Crystal	Case	Theory	Remark	Result
interstitial Si near the interface of SiO2 on Si(001) (model 3)	2.3 Å into the amorphous SiO2 from interface 1, bonded to 2 O + 2 Si at charge +2, bonded to 3 Si at charge -2	HISS	one site in one model; a metastable level in HSE06; includes a wider rearrangement of the stack; the defect moves or rebonds away from this site; its depth differs with its charge; the same calculation in HSE06 missed its lab check	+2/+1 CTL with respect to the VBM of Si 0.29 eV
oxygen vacancy near the HfSiO₄/Si(001) interface	0.7 Å into amorphous HfSiO₄ from interface 2 = lower (001) Si face against HfSiO₄, 2 Hf + 1 Si coordinated site	HISS	one site in one model; a metastable level in HSE06; the same calculation in HSE06 missed its lab check	+1/0 CTL with respect to the VBM of Si 0.10 eV